Computed values

Q: What does PBEsol ΔSCF on r2SCAN+rVV10 geometries give for a surface Al atom (bonded to 5 O, and to O of the adsorbate; 0.2 Å below the adsorbate-free surface's top heavy atom; Al-O 1.78 to 2.03 Å, Al-adsorbate O 1.81 Å) beside reacted acetylacetone (enol) (split into C5H7O2 (on Al) and H (on O)) on bare (1-102) surface of α-Al2O3 (coverage = 0.82/nm2) (remark: other products may be lower)?
A: The aluminum 2p3/2 core-electron binding energy shift (ΔCEBE) from the same level in the substrate is 0.31 eV.

Task: estimate the r2SCAN ΔSCF on r2SCAN+rVV10 geometries result for a surface Al atom (bonded to 3 N, and to C of the adsorbate; 1.7 Å below the adsorbate-free surface's top heavy atom; Al-N 1.90 to 1.91 Å, Al-adsorbate C 2.08 Å) beside intact adsorbed GaMe3 on AlN(0001), with three F for every four top Al atoms (coverage 1.00 per nm²) (remark: its lab check passed, but had no case like this; the slab has an unscreened polarization field; the slab's own field lowers the top's lines by roughly 0.55 eV against the substrate's; at best metastable, as a reacted form is lower; a bond of the surface opens).
Answer: aluminum 2p3/2 core-electron binding energy shift (ΔCEBE) from the same level in the substrate -0.14 eV and initial-state Al 2p3/2 chemical shift referenced to the substrate signal -0.18 eV